First-principles data

At the r²SCAN level, an O atom (bonded to 3 In and 1 Ga at 1.87 to 2.38 Å) in InGaZnO4 quenched into the amorphous state at 270 K ps⁻¹ (pristine structure from quench run 7) (remark: such values missed their lab check; a learned potential made the glass) shows a C_Q(¹⁷O) of 2.89 MHz and an asymmetry parameter of the nuclear quadrupole interaction of 0.29.
At the rev-vdW-DF2//r²SCAN+rVV10 level, SiF4 adsorbed on α-cristobalite SiO2(101) with 4.9 single silanols per nm² (coverage 0.61 per nm², intact) (remark: the same calculation in r2SCAN+rVV10 missed its lab check) shows an E_ads (negative for stable adsorption) of -0.25 eV.